MgZn2HgSTe3 (Amm2) was studied in DFT (PBEsol), where its crystallographic density D_x equals 5.623 g/cm3, its average nearest-neighbor distance ⟨d_NN⟩ equals 2.548 Å, its a equals 4.330 Å, its b lattice parameter equals 8.534 Å, its lattice constant c equals 12.32 Å and its average bond length from Zn to its 4 closest atoms equals 2.573 Å.
Ba2SrAg12 (Fmmm) was studied in DFT (PBEsol), where its crystallographic density D_x equals 7.869 g/cm3, its average nearest-neighbor distance ⟨d_NN⟩ equals 2.844 Å, its a equals 6.326 Å, its b lattice parameter equals 11.68 Å, its lattice constant c equals 18.93 Å and its average bond length from Sr to its 16 closest atoms equals 3.534 Å.
Hf4Pd2Ag5Au (I4mm) was studied in r2SCAN meta-GGA, where its crystallographic density D_x equals 12.88 g/cm3, its average nearest-neighbor distance ⟨d_NN⟩ equals 2.826 Å, its a equals 4.945 Å, its lattice constant c equals 17.54 Å, its average bond length from Au to its 10 closest atoms equals 2.897 Å and its average bond length from Ag to its 10 closest atoms equals 2.891 Å.
Within HSE06 hybrid DFT, Cs2GeF2BrCl3 (Fmm2) is found to have a crystallographic density D_x of 3.384 g/cm3, an average nearest-neighbor distance ⟨d_NN⟩ of 2.452 Å, an a of 10.48 Å, a b lattice parameter of 10.39 Å, a lattice constant c of 10.15 Å and an average nearest-neighbor distance for chlorine atoms of 2.301 Å.
Within rev-vdW-DF2, ordered H2Al0.5In0.5Cl5 (P1) is found to have a crystallographic density D_x of 2.236 g/cm3, an average nearest-neighbor distance ⟨d_NN⟩ of 1.740 Å, an a of 6.505 Å, a b lattice parameter of 6.641 Å, a lattice constant c of 9.617 Å and an average bond length from Al to its 4 closest atoms of 2.173 Å.
CsK2InF4 (Cm) was studied in r2SCAN meta-GGA, where its crystallographic density D_x equals 3.662 g/cm3, its average nearest-neighbor distance ⟨d_NN⟩ equals 2.458 Å, its a equals 7.861 Å, its b lattice parameter equals 7.871 Å, its lattice constant c equals 5.893 Å and its ∠(a, c) of the conventional cell equals 91.53 °.
ordered Co3Si0.5Ge1.5 (Cm) was studied in r2SCAN meta-GGA, where its crystallographic density D_x equals 8.174 g/cm3, its average nearest-neighbor distance ⟨d_NN⟩ equals 2.294 Å, its a equals 11.67 Å, its b lattice parameter equals 3.824 Å, its lattice constant c equals 6.629 Å and its ∠(a, c) of the conventional cell equals 124.6 °.
Within HSE06 hybrid DFT, ordered Ga0.25Al0.75Sb0.25P0.25As0.5 (Amm2) is found to have a crystallographic density D_x of 3.960 g/cm3, an average nearest-neighbor distance ⟨d_NN⟩ of 2.444 Å, an a of 4.065 Å, a b lattice parameter of 8.142 Å, a lattice constant c of 11.48 Å and an average bond length from P to its 4 closest atoms of 2.429 Å.